DFT results

We ran r2SCAN+rVV10 on orthorhombic BaRh2Ga (Pmmn) and found that its V/N is 23.4 Å^3/atom. We ran r2SCANh on hexagonal KSnN (P63mc) and found that its theoretical minimum vertical gap between the valence and conduction bands is 2.18 eV, its theoretical SOC-corrected band gap is 2.10 eV, its ρ is 4.69 g cm⁻³ and its formation energy with respect to competing phases is 161 meV atom⁻¹. We ran DFT (r2SCAN) on hexagonal NbReSi (P-62m) and found that its E_f is -0.56 eV atom⁻¹. We ran hybrid DFT (HSE06) on monoclinic ordered Na0.2Li0.8Cl (C2/m) and found that its theoretical minimum vertical gap between the valence and conduction bands is 7.38 eV.